DFT results

We ran optB88-vdW//r2SCAN+rVV10 on HfCl4 adsorbed on a full inhibitor layer of butanethiol (bound by BuSH → C4H9S* + H*; 0.7 per nm²) on dried a-SiO2 with strained, exposed Si sites and 1.4 free OH/nm² (1.45 nm² supercell) (remark: not checked against measurements; one patch of a glass that a learned potential made; the slab has a lower form) and found that its non-dissociative adsorption energy (negative if bound) is -1.05 eV.

We ran rev-vdW-DF2//r2SCAN+rVV10 on aniline adsorbed on clean ruthenium (10-10) surface (0.92 nm² supercell) (remark: this method missed its lab check on desorption; its electronic state is in doubt; r2SCAN+rVV10's magnetism here may be an artefact) and found that its non-dissociative adsorption energy (negative if bound) is -2.88 eV.

We ran rev-vdW-DF2//r2SCAN+rVV10 on bis(acetylacetonato)dioxomolybdenum adsorbed on a full inhibitor layer of acetic acid (bound by AcOH → C2H3O* + O* + ½ H2; 3.9 per nm²), less one molecule per cell, on bare Mo(110) (1.54 nm² cell) (remark: not checked against measurements) and found that its non-dissociative adsorption energy (negative if bound) is -2.89 eV.

When MoOF4 adsorbed on a full inhibitor layer of acetylacetone (enol) (bound by Hacac + OH* → C5H7O2* + H2O; 3.6 per nm²), less one molecule per cell, on a-Al2O3 slab with 7.2 surface OH per nm² (1.11 nm² supercell) is calculated with rev-vdW-DF2//r2SCAN+rVV10 (remark: not checked against measurements; one patch of a glass that a learned potential made; the slab has a lower form), the non-dissociative adsorption energy (negative if bound) is -0.98 eV.

We ran r2SCAN+rVV10 on tetrakis(dimethylamido)hafnium adsorbed on a full inhibitor layer of benzenethiol (bound by PhSH → C6H5S* + ½ H2; 5.4 per nm²) on clean copper (111) surface (1.48 nm² supercell) (remark: not checked against measurements) and found that its non-dissociative adsorption energy (negative if bound) is -0.65 eV.

When Si2H6 adsorbed on Si(110), with one H on each top Si atom (1.25 nm² cell) is calculated with r2SCAN+rVV10 (remark: not checked against measurements), the non-dissociative adsorption energy (negative if bound) is -0.22 eV.

When bis(diethylamino)silane adsorbed on a-Si3N4 slab terminated by NH2 (4.3 nm⁻²) and NH (4.3 nm⁻²) (2.33 nm² supercell) is calculated with ωB97M-V//r2SCAN+rVV10 (remark: not checked against measurements; one patch of a glass that a learned potential made; the slab has a lower form), the non-dissociative adsorption energy (negative if bound) is -1.02 eV.

When bis(ethylbenzene)molybdenum adsorbed on a full inhibitor layer of butanal (bound by butanal → C4H7O* + ½ H2; 5.6 per nm²) on bare (100) face of TiN (1.78 nm² supercell) is calculated with optB88-vdW//r2SCAN+rVV10 (remark: not checked against measurements; its electronic state is in doubt), the non-dissociative adsorption energy (negative if bound) is -0.94 eV.

When bis(cyclopentadienyl)dihydridomolybdenum adsorbed on a full inhibitor layer of bis(dimethylamino)dimethylsilane (bound by SiMe2(NMe2)2 → SiC4H12N* + C2H6N*; 1.3 per nm²) on clean tungsten (110) surface (1.48 nm² supercell) is calculated with rev-vdW-DF2//r2SCAN+rVV10 (remark: not checked against measurements), the non-dissociative adsorption energy (negative if bound) is -0.60 eV.

When HfCl4 adsorbed on a full inhibitor layer of (dimethylamino)trimethylsilane (bound by SiMe3(NMe2) + H* → SiC3H9* + C2H7N; 2.5 per nm²) on a-Si2N2O surface with 1.7 NH2 nm⁻², 3.4 OH nm⁻² and 3.4 NH nm⁻² (1.18 nm² supercell) is calculated with ωB97M-V//r2SCAN+rVV10 (remark: not checked against measurements; one patch of a glass that a learned potential made; the slab has a lower form), the non-dissociative adsorption energy (negative if bound) is -0.79 eV.

We ran ωB97M-V//r2SCAN+rVV10 on butanethiol adsorbed on a-TiO2 slab with 4.1 surface OH per nm² (1.46 nm² supercell) (remark: not checked against measurements; one patch of a glass that a learned potential made) and found that its non-dissociative adsorption energy (negative if bound) is -1.12 eV.